Computed values

Experiment gives AuIn2 (Fm-3m) a formation enthalpy of -18 kcal/mol (298.15 K). With DFT (r2SCAN), we obtain for blue gold (AuIn2) a formation energy of -0.31 eV/atom.
When AlAs (F-43m) is measured, the formation enthalpy is -116.3 kJ/mol (cubic, 298 K). Calculations on B3 aluminium arsenide with DFT (r2SCAN) yield a formation energy of -0.63 eV/atom.
Calculations on LiC5H3O4N2·H2O (P1) with DFT (r2SCAN) yield a formation energy of -0.84 eV/atom.
Calculations on Ho3O4Cl (Cmcm) with r2SCAN+rVV10 yield a formation energy of -3.82 eV/atom.
With DFT (r2SCAN), we obtain for AlLa3O6 (Cmc21) a formation energy of -3.63 eV/atom.
Calculations on O12ScY7 (C2/c) with DFT (r2SCAN) yield a formation energy of -3.86 eV/atom.
With DFT (r2SCAN), we obtain for ThCoSi3 (I4mm) a formation energy of -0.64 eV/atom.
Calculations on C2TaTi3 (R-3m) with DFT (r2SCAN) yield a formation energy of -0.69 eV/atom.